Simulation summary

m-hafnium(IV) oxide, $\mathrm{Br_{O}}$ defect, O site with Hf coordination number 3 and average bond distance 2.08 Å, supercell moment 0 μB for charge +3, 1 μB for charge +2 by HISS + one-dimensional multiphonon theory with HSE06 coupling (remark: it has rearranged away from the named sites; a lower electronic state was found; one charge is never the lowest (negative U); the host also self-traps holes; the repulsion is overstated; such values missed their lab check badly, and real capture can be far faster) -> direct multiphonon capture cross-section at 300 K (hole capture at charge +2) 1.8e-21 cm²
wurtzite GaN [P63mc], Sr on Ga's site, net spin 1 μB at charge 0 and 0 μB at charge -1 by r2SCAN + one-dimensional multiphonon theory with HSE06 coupling (remark: from an extrapolated curve; near or past the s-wave limit, so it only shows fast capture; such values missed their lab check badly, and real capture can be far faster) -> direct multiphonon capture cross-section at 300 K (hole capture at charge -1) 9.7e-14 cm²
diamond cubic elemental silicon [Fd$\bar{3}$m, no. 227], $\mathrm{Rh_{Si}}$ defect, net spin moment: 1 μB for charge 0, 0 μB for charge -1 by r2SCAN + one-dimensional multiphonon theory with HSE06 coupling (remark: such values missed their lab check badly, and real capture can be far faster) -> direct multiphonon capture cross-section at 300 K (electron capture at charge 0) 3.4e-16 cm²
β-Si3N4 [P63/m], interstitial H next to interstitial O, net spin 0 μB at charge +1 and 1 μB at charge 0 by HSE06 + one-dimensional multiphonon theory (remark: one charge is never the lowest (negative U); the carrier changes its orbital on the way; such values missed their lab check badly, and real capture can be far faster) -> direct multiphonon capture cross-section at 300 K (hole capture at charge 0) 1.7e-22 cm², direct multiphonon capture cross-section at 450 K (hole capture at charge 0) 9e-21 cm², direct multiphonon capture coefficient at 300 K (hole capture at charge 0) 2e-15 cm³/s, activation energy of the capture cross-section near 300 K (hole capture at charge 0) 0.27 eV
indium gallium zinc oxide [P2/m, no. 10], $\mathrm{Pt_{Ga}}$ defect, ordered-cation model, N↑ − N↓ equivalent to 1 μB at q = 0 and 0 μB at q = -1 by r2SCAN + one-dimensional multiphonon theory with HSE06 coupling (remark: such values missed their lab check badly, and real capture can be far faster) -> direct multiphonon capture cross-section at 300 K (electron capture at charge 0) 1.8e-17 cm²
alpha-quartz silicon(IV) oxide, $\mathrm{C_{i}}$ defect, net spin moment: 0 μB for charge 0, 1 μB for charge -1 by DD-r2SCAN + one-dimensional multiphonon theory with HSE06 coupling (remark: one vibration describes it poorly; such values missed their lab check badly, and real capture can be far faster) -> direct multiphonon capture cross-section at 300 K (electron capture at charge 0) 1.1e-22 cm²
germanium-I, ($\mathrm{C_{Ge}}$–$\mathrm{H_{i}}$) defect complex, total magnetic moment 1 μB for q = 0 and 0 μB for q = -1, metastable configuration at q = 0 by r2SCAN + one-dimensional multiphonon theory with HSE06 coupling (remark: it has rearranged away from the named sites; one charge would lose its carrier to a band; the carrier changes its orbital on the way; depends on the cell's size; from an extrapolated curve; such values missed their lab check badly, and real capture can be far faster) -> direct multiphonon capture cross-section at 300 K (electron capture at charge 0) 4.6e-15 cm²
4H-SiC [P63mc], vacancy of Si, on the quasi-cubic site of Si, net spin 3 μB at charge -1 and 2 μB at charge -2, in a metastable form at charge -1 by HSE06 + one-dimensional multiphonon theory (remark: from an extrapolated curve; such values missed their lab check badly, and real capture can be far faster) -> direct multiphonon capture cross-section at 300 K (electron capture at charge -1) 1e-19 cm², direct multiphonon capture cross-section at 150 K (electron capture at charge -1) 2.5e-20 cm², direct multiphonon capture cross-section at 450 K (electron capture at charge -1) 2.3e-19 cm², direct multiphonon capture coefficient at 300 K (electron capture at charge -1) 2e-12 cm³/s, activation energy of the capture cross-section near 300 K (electron capture at charge -1) 0.05 eV
alpha-aluminum(III) oxide, $\mathrm{Rh_{Al}}$ defect, net spin moment: 2 μB for charge +2, 1 μB for charge +1 by HSE06 + one-dimensional multiphonon theory (remark: depends on where the coupling is taken; such values missed their lab check badly, and real capture can be far faster) -> direct multiphonon capture cross-section at 300 K (hole capture at charge +1) 2.5e-20 cm², direct multiphonon capture cross-section at 150 K (hole capture at charge +1) 3e-21 cm², direct multiphonon capture cross-section at 450 K (hole capture at charge +1) 7.3e-20 cm², direct multiphonon capture coefficient at 300 K (hole capture at charge +1) 2e-13 cm³/s, activation energy of the capture cross-section near 300 K (hole capture at charge +1) 0.07 eV
monoclinic gallium sesquioxide, $\mathrm{As_{O}}$ defect, O site with Ga coordination number 4 and average bond distance 2.01 Å, supercell moment 1 μB for charge +4, 0 μB for charge +3 by HSE06 + one-dimensional multiphonon theory (remark: it has rearranged away from the named sites; one charge is never the lowest (negative U); an unsure charge correction; one vibration describes it poorly; other routes probably dominate; such values missed their lab check badly, and real capture can be far faster) -> direct multiphonon capture cross-section at 300 K (electron capture at charge +4) 1.1e-17 cm², direct multiphonon capture cross-section at 150 K (electron capture at charge +4) 9.8e-18 cm², direct multiphonon capture cross-section at 450 K (electron capture at charge +4) 1.7e-17 cm², direct multiphonon capture coefficient at 300 K (electron capture at charge +4) 2.4e-10 cm³/s, activation energy of the capture cross-section near 300 K (electron capture at charge +4) 0.02 eV
zinc-blende Si$_{0.5}$Ge$_{0.5}$ [F$\bar{4}$3m, no. 216], ($\mathrm{Ga_{Si}}$–$\mathrm{V_{Si}}$) defect complex, ordered-alloy cell, N↑ − N↓ equivalent to 0 μB with defect charge -1 and 1 μB with defect charge -2 by DD-r2SCAN + one-dimensional multiphonon theory with HSE06 coupling (remark: the same atoms are lower as another defect; the spin is unsure; the pair isn't bound at some charges; from an extrapolated curve; other routes probably dominate; such values missed their lab check badly, and real capture can be far faster) -> direct multiphonon capture cross-section at 300 K (electron capture at charge -1) 3.2e-20 cm²
2H-aluminium nitride, $\mathrm{V_{N}}$ defect, net spin moment: 1 μB for charge 0, 0 μB for charge -1 by DD-r2SCAN + one-dimensional multiphonon theory with HSE06 coupling (remark: the spin is unsure; a lower electronic state was found; such values missed their lab check badly, and real capture can be far faster) -> direct multiphonon capture cross-section at 300 K (electron capture at charge 0) 2.3e-16 cm²
bixbyite diindium trioxide [Ia$\bar{3}$, no. 206], $\mathrm{Bi_{In}}$ defect, In site surrounded by 6 O atoms averaging 2.19 Å away, m$_{tot}$(q = +2) = 0 μB, m$_{tot}$(q = +1) = 1 μB, q = +2 not in its ground-state configuration by HISS + one-dimensional multiphonon theory with HSE06 coupling (remark: from an extrapolated curve; near or past the s-wave limit, so it only shows fast capture; such values missed their lab check badly, and real capture can be far faster) -> direct multiphonon capture cross-section at 300 K (electron capture at charge +2) 5.3e-12 cm²